DFT results

CrPd3 intermetallic (I4/mmm), ε_biax = -0.8% in the (001) plane / DFT (PBEsol) / strain energy per atom: 1.121 meV atom⁻¹ / average in-plane normal stress (+ tensile, − compressive): -1.714 GPa
vanadium manganese silicide V5MnSi2 (P-4m2), -0.75% [001] uniaxial strain / PET-MAD-S 1.6 (machine-learned potential) / strain energy per atom: 0.577 meV atom⁻¹ / uniaxial stress σ (positive in tension): -2.129 GPa
tantalum titanium molybdenum silicide Ta2TiMoSi4 (Pmm2), uniaxially strained by +1% along [010], zero transverse strain / SevenNet-l3i5 (machine-learned potential) / strain energy per atom: 1.238 meV atom⁻¹ / uniaxial stress σ (positive in tension): 2.498 GPa
FeSi-type PtAl, +1% [110] uniaxial strain / MEAM (force field) / strain energy per atom: 0.756 meV atom⁻¹ / uniaxial stress σ (positive in tension): 1.613 GPa